Simulation summary

Within r²SCAN+rVV10, Cl1 F3 Pt2 Te2 (space group P1, no. 1) is found to have a bulk modulus K of 29 GPa. Within BEEF-vdW, Ba1 F1 Se2 Y1 (space group P4/mmm, no. 123) is found to have a bulk modulus K of 53 GPa. PdNi₂Ga intermetallic (space group P4/mmm, no. 123) was studied in MACE-MPA-0 (machine-learned potential), where its bulk modulus K equals 164 GPa. Within PET-OMat-S (machine-learned potential), Sc₄MoAl₃ intermetallic (space group I4/mmm, no. 139) is found to have a bulk modulus K of 82 GPa. Within PET-OMat-S (machine-learned potential), Mg2 P4 Pb1 Si1 (space group I4̄, no. 82) is found to have a bulk modulus K of 58 GPa. Within DFT-HSE06, the calcium bismuth nitride CaBiN (space group Pmmn, no. 59) is found to have a bulk modulus K of 53 GPa. Within MACE-MPA-0 (machine-learned potential), Al4 Bi2 N1 P1 (space group Pm, no. 6) (remark: doubtful: it relaxed to a cell whose proportions differ from the given one's by over 8%) is found to have a bulk modulus K of 58 GPa. O8 Si1 Sn6 (space group F4̄3m, no. 216) was studied in DFT (LDA), where its bulk modulus K equals 50 GPa. HfAu₂ intermetallic (space group I4/mmm, no. 139) was studied in PET-OMAD-S (machine-learned potential), where its bulk modulus K equals 164 GPa. Within DFT-PBEsol, Ca1 Mg2 S2 Se1 (space group Immm, no. 71) is found to have a bulk modulus K of 66 GPa. Within DFT-r2SCAN, Hf₃NbPd₈ intermetallic (space group Immm, no. 71) is found to have a bulk modulus K of 180 GPa. Ca1 O2 Pb1 S1 (space group P4mm, no. 99) was studied in SevenNet-l3i5 (machine-learned potential), where its bulk modulus K equals 53 GPa. the tantalum niobium carbide TaNb₃C₄ (space group Pm3̄m, no. 221) was studied in DFT-PBEsol, where its bulk modulus K equals 328 GPa. Within MACE-MPA-0 (machine-learned potential), LaCeY6Ag4 (space group I4/mmm) is found to have a bulk modulus K of 44 GPa. Within SevenNet-0 (machine-learned potential), NaAlSe2O8 (space group C2/m) is found to have a bulk modulus K of 34 GPa. KNbSe3 (space group R-3) was studied in MACE-MPA-0 (machine-learned potential) (remark: doubtful), where its bulk modulus K equals 20 GPa.